Relaxed structures from a DFT study of interstitial Cu at the perfect screw dislocation in InP (F-43m)

They can include metastable forms and reference structures, such as a clean host or a free molecule. Learned potentials proposed many of the starting structures, and made any amorphous part.

The defect in the dipole's cell (CuIn288P288, charge +1), relaxed in r2SCAN:
577
Lattice="22.1075 -20.4519 2.0873 21.4886 20.4519 -2.0897 0 0 16.707" pbc="T T T"
In 31.322 10.643 -1.032
P 14.398 9.723 -0.795
P 28.899 9.842 -0.803
In 14.392 7.165 -0.704
P 26.488 6.434 -0.613
P 21.648 9.807 -0.57
In 16.805 10.591 -0.635
In 24.057 10.679 -0.617
P 16.804 13.149 -0.599
In 26.462 14.108 -0.642
P 19.25 6.377 -0.543
In 21.655 7.251 -0.525
P 24.05 13.237 -0.541
In 19.209 14.024 -0.508
In 19.278 3.825 -0.383
P 19.187 16.578 -0.341
In 21.588 17.463 -0.324
In 17.099 0.407 -0.043
In 42.383 0.421 0.027
P 21.501 20.009 -0.023
In 6.025 0.497 0.106
P 26.735 -3.813 0.421
In 14.697 -3.074 0.412
P 5.919 3.036 0.415
In 37.429 3.765 0.441
In 29.141 -2.947 0.531
In 31.314 0.351 0.501
P 35.014 2.856 0.61
P 12.346 -4.047 0.736
In 8.328 3.846 0.679
In 12.285 -6.564 0.815
P 8.33 6.414 0.785
P 31.631 -7.222 0.87
In 32.558 7.209 0.895
P 10.75 9.774 1.025
P 32.547 9.771 1.015
In 10.747 7.207 1.135
P 9.838 -7.252 1.178
P 30.135 6.392 1.187
In 34.033 -6.395 1.253
In 30.103 3.839 1.255
In 13.175 10.575 1.257
In 27.692 10.699 1.314
P 33.996 -3.798 1.364
P 13.231 2.89 1.38
P 15.615 6.339 1.421
P 27.697 13.26 1.409
P 11.15 -0.614 1.52
In 18.024 7.204 1.53
In 25.276 7.284 1.481
P 18.018 9.762 1.469
P 25.279 9.84 1.458
In 20.426 10.634 1.52
In 15.586 13.995 1.479
P 4.944 -3.785 1.642
In 7.342 -2.877 1.562
P 27.714 2.98 1.603
In 15.626 3.78 1.583
P 22.872 6.407 1.569
P 20.416 13.191 1.579
In 22.823 14.065 1.567
In 36.439 -3.043 1.651
P 20.492 2.966 1.737
In 22.888 3.852 1.726
P 22.79 16.617 1.747
P 36.288 -0.497 2.03
In 13.459 0.382 2.004
In 27.686 0.424 1.978
P 18.199 -0.467 2.113
P 25.319 -0.432 2.072
In 20.589 0.423 2.063
In 38.722 0.389 2.105
In 2.39 0.457 2.082
P 7.238 -0.357 2.172
P 20.813 -17.483 2.401
In 23.215 -16.597 2.41
P 23.089 -3.843 2.397
In 18.277 -3.016 2.387
P 15.88 -3.896 2.526
In 25.487 -2.966 2.458
P 38.656 2.928 2.496
In 4.722 3.876 2.521
P 23.184 -14.043 2.563
In 18.336 -13.255 2.6
In 25.592 -13.177 2.645
In 20.735 -9.825 2.613
P 20.721 -7.268 2.56
In 23.126 -6.396 2.572
P 15.923 -14.128 2.702
P 18.326 -10.697 2.664
P 25.589 -10.616 2.674
P 28.001 -7.183 2.73
In 15.889 -6.451 2.663
P 30.455 -3.762 2.727
In 11.037 -3.02 2.695
In 27.996 -9.745 2.819
P 9.554 3.124 2.84
In 33.812 3.783 2.816
In 13.482 -9.864 2.877
P 13.485 -7.31 2.917
In 30.423 -6.343 2.918
P 33.787 6.345 2.938
In 9.486 0.588 3.089
In 31.331 10.661 3.14
P 35.29 -7.319 3.315
In 8.627 -6.333 3.311
P 11.985 6.345 3.274
In 28.92 7.249 3.327
In 31.238 0.631 3.392
P 31.36 3.15 3.361
In 11.989 3.773 3.394
P 14.383 9.759 3.393
P 28.916 9.814 3.36
P 8.663 -3.76 3.513
In 32.828 -3.048 3.55
In 14.394 7.194 3.48
In 16.798 10.604 3.545
In 26.459 14.098 3.526
P 19.241 6.358 3.634
P 26.502 6.428 3.553
In 21.646 7.239 3.65
P 21.645 9.796 3.605
In 24.053 10.669 3.558
P 16.79 13.164 3.582
P 24.05 13.225 3.632
P 37.682 -3.9 3.713
P 16.852 2.919 3.72
In 26.512 3.877 3.69
In 19.199 14.033 3.673
In 40.084 -3.019 3.845
In 3.704 -2.95 3.777
P 24.115 3.001 3.824
In 19.258 3.801 3.798
P 19.166 16.589 3.844
In 21.569 17.473 3.861
P 40.012 -0.47 4.127
P 28.988 -0.377 4.087
In 16.893 0.382 4.138
In 24.174 0.458 4.148
P 14.456 -0.489 4.249
P 3.536 -0.416 4.163
P 21.802 -0.444 4.165
In 42.403 0.422 4.167
In 5.909 0.455 4.247
P 21.466 20.019 4.17
In 35.278 0.395 4.255
P 24.429 -17.45 4.479
In 19.58 -16.645 4.511
P 19.492 -3.874 4.484
In 21.887 -2.99 4.466
In 19.516 -6.427 4.646
P 26.733 -3.79 4.594
In 14.631 -3.034 4.587
P 5.946 3.018 4.594
In 37.444 3.787 4.638
P 19.555 -14.089 4.673
P 26.804 -14.02 4.739
In 21.964 -13.211 4.657
P 21.954 -10.652 4.704
In 24.364 -9.782 4.748
P 17.113 -7.301 4.737
P 24.355 -7.222 4.679
In 29.133 -2.905 4.688
In 14.718 -13.275 4.828
In 17.12 -9.855 4.767
In 26.763 -6.352 4.784
P 32.979 -0.635 4.756
P 35.038 2.901 4.835
In 29.211 -13.173 4.928
P 14.714 -10.725 4.922
P 29.208 -10.616 4.924
P 12.191 -3.781 4.885
In 8.328 3.963 4.901
P 31.635 -7.253 5.049
In 12.228 -6.374 4.983
P 8.317 6.496 4.976
In 32.552 7.221 5.075
In 31.629 -9.815 5.159
P 10.752 9.79 5.205
P 32.549 9.782 5.188
In 10.755 7.225 5.31
P 9.831 -7.225 5.357
In 34.083 -6.576 5.413
P 30.129 6.434 5.415
P 34.147 -4.055 5.505
In 30.104 3.883 5.525
In 13.172 10.591 5.474
In 27.687 10.687 5.469
P 13.214 2.827 5.591
P 15.609 6.314 5.593
P 18.018 9.756 5.64
P 25.276 9.827 5.629
P 27.68 13.244 5.58
In 7.366 -2.924 5.712
P 22.872 6.406 5.741
In 18.017 7.194 5.704
In 25.279 7.271 5.651
In 20.427 10.632 5.693
P 20.423 13.19 5.749
In 15.581 13.991 5.675
In 22.831 14.069 5.737
P 4.953 -3.802 5.81
In 36.501 -3.078 5.827
P 27.711 3.04 5.8
In 15.613 3.748 5.77
P 20.496 2.966 5.908
In 22.894 3.853 5.895
P 22.806 16.625 5.912
In 9.462 0.55 6.04
In 27.786 0.507 6.147
P 18.193 -0.478 6.21
P 36.576 -0.536 6.206
In 20.573 0.42 6.203
P 7.123 -0.417 6.298
P 25.401 -0.4 6.254
In 38.911 0.404 6.279
In 2.373 0.456 6.296
In 13.355 0.344 6.436
In 18.263 -3.022 6.545
P 20.808 -17.486 6.57
In 23.21 -16.604 6.58
P 23.108 -3.828 6.583
In 25.506 -2.94 6.642
P 23.185 -14.049 6.736
P 20.73 -7.258 6.744
P 15.869 -3.908 6.657
P 38.692 2.931 6.671
In 4.718 3.876 6.671
In 18.342 -13.243 6.781
In 25.592 -13.177 6.822
P 18.332 -10.686 6.849
P 25.582 -10.62 6.849
In 20.741 -9.816 6.794
In 15.888 -6.461 6.822
In 23.137 -6.385 6.752
P 15.932 -14.11 6.895
P 27.985 -7.209 6.899
P 30.409 -3.806 6.867
In 13.481 -9.86 7.015
In 27.994 -9.769 6.99
P 13.475 -7.305 7.013
P 32.974 -0.637 7.004
P 9.544 2.985 6.969
In 33.753 3.79 7.016
In 30.398 -6.369 7.08
In 11.041 -3.129 7.127
P 33.771 6.353 7.121
In 31.322 10.65 7.319
P 11.971 6.339 7.445
In 8.606 -6.355 7.499
In 32.837 -3.155 7.472
In 11.941 3.772 7.545
In 28.885 7.312 7.507
P 28.896 9.857 7.541
P 35.275 -7.301 7.57
P 11.151 -0.614 7.61
P 31.346 3.001 7.571
P 14.401 9.719 7.563
P 8.613 -3.797 7.725
P 26.49 6.434 7.738
In 14.393 7.162 7.652
In 16.807 10.591 7.721
In 24.061 10.677 7.731
In 26.465 14.105 7.702
P 19.253 6.377 7.81
In 21.659 7.249 7.826
P 21.651 9.806 7.781
P 16.806 13.149 7.759
P 24.053 13.234 7.808
In 19.211 14.023 7.847
P 37.665 -3.906 7.939
In 3.721 -2.936 7.943
P 16.886 2.935 7.902
In 26.498 3.882 7.899
In 40.065 -3.022 8.043
P 24.102 3.004 8.004
In 19.281 3.825 7.971
P 19.187 16.577 8.014
In 21.587 17.463 8.03
In 35.174 0.349 8.173
P 3.625 -0.398 8.338
P 21.766 -0.434 8.333
P 28.91 -0.413 8.298
In 17.102 0.407 8.312
In 24.155 0.459 8.299
P 21.5 20.008 8.331
P 14.771 -0.531 8.402
P 39.992 -0.478 8.385
In 42.378 0.42 8.384
In 6.026 0.498 8.459
In 31.24 0.57 8.468
In 21.872 -2.981 8.636
P 24.421 -17.447 8.656
In 19.601 -16.628 8.69
P 19.473 -3.863 8.656
P 19.567 -14.078 8.849
In 21.973 -13.207 8.831
In 19.505 -6.419 8.821
P 26.741 -3.802 8.773
In 14.698 -3.072 8.766
P 5.92 3.037 8.769
In 37.423 3.758 8.794
P 26.807 -14.018 8.916
P 21.96 -10.651 8.88
In 17.107 -9.847 8.946
In 24.368 -9.782 8.927
P 17.097 -7.288 8.915
P 24.358 -7.224 8.858
In 29.148 -2.926 8.867
In 14.702 -13.253 9.008
In 26.766 -6.359 8.958
P 35.017 2.837 8.97
In 8.329 3.847 9.032
In 29.209 -13.148 9.138
P 14.69 -10.691 9.099
P 29.214 -10.592 9.113
P 12.348 -4.044 9.09
P 8.331 6.415 9.138
P 31.629 -7.218 9.224
In 12.286 -6.561 9.168
In 31.64 -9.791 9.341
In 32.555 7.243 9.256
P 10.751 9.776 9.377
P 32.553 9.8 9.372
P 9.838 -7.246 9.53
In 10.748 7.208 9.488
In 34.026 -6.377 9.601
In 30.114 3.984 9.634
P 30.114 6.511 9.575
In 13.174 10.582 9.609
P 33.984 -3.774 9.715
P 13.232 2.891 9.733
In 27.69 10.713 9.662
P 15.618 6.339 9.776
In 25.277 7.288 9.832
P 18.022 9.761 9.823
P 25.28 9.844 9.809
P 27.697 13.271 9.759
In 15.585 14.002 9.832
In 7.343 -2.877 9.913
P 11.151 -0.613 9.872
In 15.628 3.78 9.937
P 22.874 6.409 9.922
In 18.027 7.203 9.883
In 20.43 10.633 9.872
P 20.42 13.19 9.932
In 22.827 14.063 9.918
P 4.946 -3.788 9.991
In 36.428 -3.031 10.01
P 27.74 3.027 9.972
P 20.494 2.968 10.091
In 22.89 3.854 10.08
P 22.793 16.616 10.099
P 36.244 -0.486 10.368
P 25.335 -0.413 10.427
In 13.459 0.383 10.357
In 20.593 0.425 10.423
In 2.39 0.457 10.436
In 27.699 0.471 10.353
P 18.203 -0.464 10.47
P 7.239 -0.356 10.524
In 38.692 0.387 10.455
P 23.096 -3.835 10.749
In 18.281 -3.013 10.742
P 20.814 -17.484 10.752
In 23.216 -16.597 10.763
In 25.494 -2.95 10.809
P 38.661 2.928 10.844
P 23.185 -14.043 10.916
P 20.725 -7.264 10.913
In 23.13 -6.389 10.924
P 15.883 -3.89 10.88
In 4.722 3.877 10.874
In 18.336 -13.256 10.954
In 25.592 -13.175 10.998
P 18.328 -10.697 11.017
P 25.589 -10.614 11.027
In 20.737 -9.822 10.966
In 15.894 -6.444 11.017
In 11.038 -3.017 11.049
P 15.923 -14.132 11.055
P 27.998 -7.18 11.082
P 30.43 -3.758 11.073
In 13.489 -9.85 11.232
In 27.996 -9.743 11.172
P 9.555 3.125 11.193
In 33.79 3.791 11.153
P 13.49 -7.298 11.271
In 30.418 -6.343 11.271
P 33.789 6.354 11.285
In 9.486 0.588 11.441
In 31.271 0.609 11.438
In 31.332 10.678 11.498
P 11.985 6.347 11.627
P 35.288 -7.309 11.659
In 8.628 -6.327 11.664
P 31.346 3.151 11.689
In 11.989 3.774 11.747
In 28.895 7.317 11.702
P 14.384 9.762 11.743
P 28.907 9.868 11.728
In 14.395 7.197 11.832
P 8.664 -3.755 11.866
In 32.781 -3.035 11.888
P 26.495 6.446 11.915
In 16.8 10.605 11.896
In 24.055 10.671 11.912
P 16.792 13.166 11.932
In 26.461 14.099 11.881
In 26.508 3.893 12.043
P 19.243 6.359 11.988
In 21.648 7.24 12.003
P 21.647 9.797 11.959
P 24.052 13.227 11.986
In 19.202 14.034 12.025
P 37.677 -3.891 12.069
In 3.707 -2.952 12.128
P 16.852 2.92 12.074
In 40.081 -3.017 12.198
P 24.116 3.008 12.181
In 19.258 3.803 12.151
P 19.168 16.59 12.194
In 21.572 17.472 12.212
P 29.05 -0.343 12.426
P 40.002 -0.467 12.471
P 3.538 -0.418 12.515
P 21.817 -0.438 12.523
In 16.894 0.384 12.492
In 42.396 0.422 12.517
In 24.193 0.464 12.511
P 21.465 20.019 12.518
P 14.456 -0.486 12.603
In 35.256 0.407 12.612
In 5.91 0.455 12.6
P 24.429 -17.45 12.833
P 19.498 -3.87 12.838
In 21.893 -2.984 12.819
In 19.584 -16.645 12.861
P 26.731 -3.783 12.947
In 14.633 -3.03 12.941
P 5.946 3.018 12.948
P 19.557 -14.088 13.026
In 21.965 -13.209 13.01
P 24.357 -7.218 13.032
In 19.52 -6.423 12.999
In 29.12 -2.871 13.028
In 37.459 3.796 12.98
P 26.804 -14.02 13.092
P 21.956 -10.651 13.057
In 17.124 -9.852 13.12
In 24.365 -9.779 13.101
P 17.117 -7.297 13.089
In 26.764 -6.345 13.137
In 14.72 -13.272 13.177
P 12.193 -3.774 13.239
P 32.928 -0.561 13.165
P 35.056 2.918 13.158
In 29.212 -13.172 13.28
P 14.718 -10.721 13.274
P 29.21 -10.614 13.276
In 12.232 -6.366 13.337
In 8.328 3.963 13.255
P 8.318 6.497 13.329
P 31.635 -7.249 13.399
In 32.559 7.23 13.42
In 31.631 -9.813 13.511
P 32.552 9.789 13.54
P 10.752 9.792 13.557
P 9.834 -7.21 13.713
In 10.756 7.227 13.663
In 34.081 -6.557 13.75
P 34.138 -4.023 13.833
In 30.098 3.927 13.816
P 30.128 6.47 13.76
In 13.171 10.599 13.82
In 27.681 10.701 13.844
P 13.213 2.828 13.945
P 15.609 6.316 13.945
P 27.678 13.255 13.944
In 25.272 7.28 14.01
P 18.018 9.757 13.992
P 25.273 9.835 13.99
In 20.427 10.632 14.046
In 15.582 13.992 14.023
In 7.367 -2.922 14.066
P 27.72 3.055 14.15
In 15.612 3.75 14.123
P 22.868 6.409 14.098
In 18.017 7.196 14.057
P 20.423 13.191 14.101
In 22.832 14.069 14.091
P 4.954 -3.801 14.164
In 36.5 -3.057 14.181
In 22.889 3.857 14.248
P 20.493 2.967 14.262
P 22.807 16.625 14.265
In 9.462 0.551 14.393
In 27.845 0.52 14.494
P 18.195 -0.477 14.563
P 36.569 -0.515 14.559
P 25.445 -0.386 14.611
In 20.575 0.421 14.555
In 38.912 0.409 14.626
In 2.374 0.455 14.647
Cu 31.842 0.971 14.557
P 7.123 -0.416 14.651
In 13.354 0.345 14.79
P 20.808 -17.486 14.924
In 23.21 -16.605 14.934
P 23.115 -3.822 14.937
In 18.265 -3.021 14.898
P 15.871 -3.906 15.011
In 25.512 -2.929 14.998
P 38.693 2.936 15.022
In 4.717 3.875 15.025
P 23.184 -14.05 15.089
In 18.347 -13.238 15.133
In 20.744 -9.812 15.148
P 20.734 -7.254 15.097
In 23.141 -6.38 15.106
P 15.937 -14.103 15.244
In 25.591 -13.179 15.175
P 18.335 -10.682 15.202
P 25.58 -10.622 15.201
In 15.89 -6.459 15.175
P 30.383 -3.817 15.217
In 27.993 -9.774 15.343
P 27.979 -7.214 15.252
P 9.543 2.986 15.322
In 33.775 3.781 15.323
In 13.485 -9.856 15.366
P 13.478 -7.302 15.366
In 30.392 -6.381 15.432
In 11.042 -3.128 15.481
P 33.048 -0.7 15.506
P 33.774 6.342 15.461
In 32.811 -3.244 15.832
P 31.38 2.861 15.768
P 11.97 6.34 15.798
P 35.272 -7.29 15.91
In 8.606 -6.351 15.858
In 11.94 3.773 15.899
In 28.89 7.294 15.868
P 11.15 -0.613 15.965
P 8.613 -3.794 16.081
In 26.49 3.882 16.238
P 37.67 -3.903 16.282
In 3.722 -2.937 16.297
P 16.884 2.934 16.255
In 40.07 -3.019 16.393
P 24.097 3.003 16.355
In 35.235 0.373 16.575
In 24.162 0.455 16.643
P 39.998 -0.475 16.73
P 3.624 -0.398 16.691
P 21.771 -0.434 16.683
P 28.947 -0.434 16.659
P 14.769 -0.533 16.754
P 24.42 -17.448 17.01
In 19.603 -16.627 17.044
P 19.473 -3.864 17.01
In 21.872 -2.981 16.99
P 19.567 -14.077 17.203
In 21.974 -13.207 17.185
P 21.959 -10.652 17.234
P 24.355 -7.228 17.212
In 19.505 -6.42 17.175
P 26.806 -14.019 17.27
In 17.107 -9.848 17.299
In 24.367 -9.785 17.28
P 17.097 -7.289 17.269
In 26.763 -6.368 17.315
In 14.705 -13.256 17.357
In 29.209 -13.15 17.491
P 14.689 -10.694 17.45
P 29.213 -10.594 17.466
In 31.639 -9.794 17.695
